Computed values

[binary-encounter-Bethe (BEB) theory on Hartree-Fock orbitals with an ωB97M-V threshold] gaseous PtOBr2, name: dibromooxoplatinum (remark: not checked against measurements; its ionization threshold is unsure; Hartree-Fock's electronic state may differ from DFT's; a ground state's spin is unsure): total cross section for ionization by electron impact at 100 eV = 12.8 Å², total cross section for ionization by electron impact at 200 eV = 10.2 Å², total cross section for ionization by electron impact at 500 eV = 6.05 Å², total cross section for ionization by electron impact at 1000 eV = 3.68 Å²
[RPBE] O at the Σ3 (111)[1-10] symmetric tilt grain boundary in fcc Ir, one solute atom per 0.77 nm² (remark: the same calculation in r2SCAN missed its lab check): minimum segregation energy over all sites, relative to a substitutional site in bulk Ir (negative if bound) = -0.15 eV
[HSE06 on r2SCAN geometries] amorphous InGaZnO4, O atom (bonded to 3 In and 1 Zn; to 3 In and 1 Ga without the defect; 3.47 Å from the defect) at interstitial H (charge -1; as a hydroxyl; nearest metals Zn at 2.3 Å, Ga at 2.3 Å, In at 2.6 Å, Ga at 2.7 Å and Ga at 3.2 Å) (remark: such values missed their lab check; a learned potential made the glass; it may ionize in a larger cell; metals trap two of the electrons, and in HSE06 such forms are almost never as stable as charge +1; includes a lasting rearrangement of the glass; the sign means little, as η is near 1): ¹⁷O C_Q = -2.26 MHz
[RPBE//rev-vdW-DF2] splitting of surface-bound CH2N into surface-bound HCN and one hydrogen adatom on the molybdenum/silicon-terminated (110) face of tetragonal MoSi2: barrier height from the adsorbed reactant to the transition state = 1.06 eV
[r2SCAN] an O vacancy near the interface of SiO2 on Si(001), 0.0 Å into the Si from interface 1, total charge 0, reaction: Si-Si + HF → Si-F + H-Si (remark: one path at one site in one model; an end point may not be fully relaxed; the path dips below its end; not checked against measurements): energy of the final state with respect to the neutral site plus free HF = -0.28 eV
[rev-vdW-DF2//PBE0-D3(BJ)] gas-phase reaction CH3NC(CH3)NCO → CH3C(N)NCO + CH3 (remark: not checked against measurements): molar reaction enthalpy at 298 K = 336.7 kJ/mol
[r2SCAN] cubic TiN in Fm-3m, in shear on (111) along [-1-12], other stresses relaxed (remark: past the first instability in r2SCAN): bond distance r_Ti–N (bond with the largest elongation, shear strain 17.5%) = 2.299 Å, bond distance r_Ti–N (bond with the largest elongation, shear strain 21%) = 2.345 Å, bond distance r_Ti–N (bond with the largest elongation, shear strain 24.5%) = 2.393 Å, bond distance r_Ti–N (bond with the largest elongation, shear strain 28%) = 2.445 Å
[r2SCAN] amorphous In-Ga-Zn oxide (In:Ga:Zn = 5:1:3), In atom (bonded to 5 O; to 6 O without the defect; 2.56 Å from the defect) at an O vacancy holding two H (charge +2; as one H on metal and a hydroxyl; the missing O was bonded to 3 In and 1 Zn; nearest metals In at 2.0 Å, In at 2.5 Å, In at 2.6 Å, Zn at 2.6 Å and In at 3.6 Å) (remark: such values missed their lab check, which had only other elements; a learned potential made the glass): ¹¹⁵In nuclear quadrupole coupling constant (C_Q) = -96 MHz, EFG asymmetry parameter η = 0.46
[PBEsol ΔSCF on r2SCAN+rVV10 geometries] α-cristobalite SiO2(101) with 4.9 single silanols per nm², surface O atom (bonded to Si, and to Hf of the adsorbate; 0.3 Å below the adsorbate-free surface's top heavy atom) beside the adsorbed product of the step O-HfCl3* + H2 → O-HfHCl2* + HCl (earlier: HfCl4 binds at O-H and loses Cl as HCl), coverage 0.61 per nm² (remark: its lab check passed, but had no case like this; the product may have lower forms): O 1s core-electron binding energy (CEBE) from the adsorbate-free substrate's vacuum level on a scale anchored to one measured line = 537.28 eV, ΔBE(O 1s) vs. the substrate peak = -0.66 eV
[r2SCAN on r2SCAN+rVV10 geometries] clean monoclinic HfO2(001) slab, Cl atom (in BCl2; bonded to B, and to Hf of the surface) of reacted BCl3 (split into BCl2 (on Hf and O) and Cl (on Hf)), coverage 0.95 per nm² (remark: the surface is metastable, as it has a lower form; other products may be lower): Q_Bader of Cl (ground state) = -0.69 e, final-state Bader charge of Cl, including the core-hole charge = 0.04 e, core-hole-induced increase in the adsorbate's Bader electron count (overestimates CT) = 0.23
[RPBE ΔSCF on r2SCAN+rVV10 geometries] adsorbate-free Mo (110) facet, F atom (in F5W; bonded to W, and to Mo of the surface; one of 4 alike) of the adsorbed product of the step WF6 → WF5* + F*, coverage 0.89 per nm² (remark: not checked against measurements; the product may have lower forms): F 1s binding energy shift relative to F bonded to W in gas-phase WF6 (work function of the adsorbate-free surface added) = -4.04 eV
[scalar-relativistic r2SCAN] molybdenum–lead neutral-atom pair in isolation, lowest electronic state found, positive if the Pb end is positive: dipole moment at R = 0.4 Å = -3.39 D, dipole moment at R = 0.45 Å = -2.37 D, dipole moment at R = 0.5 Å = -5.27 D, dipole moment at R = 0.6 Å = -5.91 D, dipole moment at R = 0.7 Å = -5.35 D, dipole moment at R = 0.8 Å = -5.01 D
[r2SCAN+rVV10] anatase polymorph of TiO2 with 1 Lu and 1 Ta incorporated substitutionally at Ti sites for every 8 formula units, lowest arrangement found, stress-free, space group P2 (remark: not checked against measurements; its symmetry isn't settled; 4f levels left out): O character of the VBM = 0.96, Ti weight at the conduction band minimum (CBM) = 0.97
[r2SCAN] manganese solute at the Σ11[1-10](113) symmetrical tilt grain boundary in face-centered cubic copper, substituting for Cu 1.2 Å from the boundary plane, one solute atom per 0.85 nm² (remark: this method missed its lab check): solute segregation energy, referenced to a substitutional site in bulk Cu (negative values favour segregation) = -0.02 eV
[HISS] interstitial H in amorphous In-Ga-Zn oxide (In:Ga:Zn = 5:1:6), 162-atom sample no. 3, Fermi level at the conduction band minimum, against ½H2 (remark: a learned potential made the glass; the activation energy is too high, to judge by measurements; the highest saddle's energy is only estimated): E_f + Em (lowest formation energy, long-range migration barrier), q = +1 = 0.16 eV
[r2SCAN+rVV10] β-Si3N4(0001) (NH2: 6.0 nm⁻², NH: 6.0 nm⁻²), etch step (*N)2(*NH)Si(CH3) + HF(g) → (*N)2SiF(CH3)···*NH2 (HF adding across the Si-N back bond (to *NH)), 1.50 nm² cell (remark: charges from the smooth valence density): AIM atomic charge of the reacting Si at the TS geometry = 3.00 e, AIM atomic charge of the reacting N at the TS geometry = -1.85 e, AIM atomic charge of the reacting F at the TS geometry = -0.84 e, AIM atomic charge of the reacting H at the TS geometry = 0.54 e
[PBEsol on r2SCAN geometries] (010)-oriented monoclinic HfO2 between two (001)-oriented TiN electrodes with O added at an areal density of 3.7 nm⁻², model's 36 N atoms bonded to six Ti in the electrode in a stack (remark: atoms' shifts narrowly missed their lab check; one small model of the interface): average initial-state N 1s core-electron binding energy shift (ΔCEBE) from the mean line in the electrode interior = -0.05 eV, lowest nitrogen 1s core-level binding-energy shift (initial state) from the average over the interior of the electrode = -0.21 eV, maximum initial-state N 1s core-level shift relative to the mean line inside the electrode = 0.02 eV
[r2SCAN ΔSCF on r2SCAN+rVV10 geometries] bare α-Al2O3(0001), surface O atom (bonded to 3 Al, and to Zn of the adsorbate; 0.2 Å below the adsorbate-free surface's top heavy atom) beside intact adsorbed ZnEt2, coverage 0.73 per nm² (remark: its lab check passed, but had no case like this; at best metastable, as a reacted form is lower): O 1s core-electron binding energy (CEBE) from the adsorbate-free substrate's vacuum level on a scale anchored to one measured line = 535.91 eV, ΔBE(O 1s) vs. the substrate peak = 0.57 eV, O 1s CLS in the initial-state approximation, relative to the substrate peak = 0.44 eV, relaxation contribution to the O 1s chemical shift with respect to the substrate peak = 0.13 eV
[ωB97X-D3(BJ)] gaseous MoH2Cl3, name: trichlorodihydridomolybdenum: lowest Hirshfeld spin population among the chlorine atoms = 0.00, maximum Hirshfeld net spin (α − β) at any one chlorine centre = 0.08
[optB86b-vdW] stack of MoS2, MoS2 and WS2 (bottom to top) in AbA BaB CbC stacking, sites lettered from the bottom, anions in capitals, strained to a common lattice (remark: not checked against measurements): calculated Eg = 1.12 eV
[PBEsol] anatase polymorph of TiO2 with 1 Be and 2 Ta incorporated substitutionally at Ti sites for every 16 formula units, lowest arrangement found, stress-free, space group P1, the ideal anatase cell's axes a ≤ b (remark: not checked against measurements; includes local shifts around the defects): mean Ti polar displacement ⟨ua⟩ = 0.012 Å, b component of the average Ti polar displacement = 0.001 Å, average Ti polar off-centering along c = 0.009 Å
[optB88-vdW//rev-vdW-DF2] NiF2 adsorbed on Ni/Si-terminated NiSi(111) (remark: the same calculation in rev-vdW-DF2 missed its lab check on binding energies; some starts fell apart, so it may be short-lived): Gibbs free energy change on adsorption (harmonic) at 200 °C and 10 Pa = -3.07 eV, Gibbs free energy change on adsorption (harmonic) at 300 °C and 10 Pa = -2.80 eV, Gibbs free energy change on adsorption (harmonic) at 400 °C and 10 Pa = -2.54 eV
[r2SCAN with HSE06 band edges] hafnon (HfSiO4), lanthanum substitutional on hafnium, with the pure elements as reservoirs (remark: not checked against measurements): E_form (EF at midgap) = 1.84 eV, equilibrium charge state for a mid-gap Fermi level = -1 e
[LC-ωPBE-D3(BJ)/SMD//B3LYP-D4 with no outer waters] reaction [Ru(NH3)4(H2O)2]³⁺ + NH3 ⇌ [Ru(NH3)5(H2O)]³⁺ + H2O in aqueous solution (remark: the same calculation in ωB97M-V/SMD missed its lab check; the method's mean absolute error on like measurements is 8.8 log units): base-10 logarithm of the binding constant K at 25 °C = 9.2